Computed values

La3Fe5O12 in R3
functional: r2SCAN meta-GGA
formation energy per atom: -2.44 eV per atom

Rb2VNF5 in I4/mmm
functional: r2SCAN+U
atomic volume: 19.4 Å³ per atom

ScAl3C3 in P63/mmc
functional: r2SCAN meta-GGA
magnetic moment: 0.00 μB per atom

KNaS2 in P6_3/mmc
functional: r2SCAN+rVV10
theoretical Eg: 1.48 eV

TiMoNi2B2 in P2_1/m
functional: r2SCAN meta-GGA
atomic volume: 10.2 Å³ per atom

NiV2O6 in P-31m
functional: DFT (PBE)
maximum local moment m_max: 1.36 Bohr magnetons
saturation magnetization: 0.00 T
magnetic energy difference ΔE = E_other − EFM (lowest-energy other order): -57 meV per magnetic atom

YMgSn in I4/mmm
functional: r2SCAN meta-GGA
magnetic moment: 0.00 μB per atom

LiMn2GeO6 in P-1
functional: r2SCAN+U
maximum local moment m_max: 3.30 Bohr magnetons
saturation magnetization: 0.00 T
magnetic energy difference ΔE = E_other − EFM (lowest-energy other order): -1 meV per magnetic atom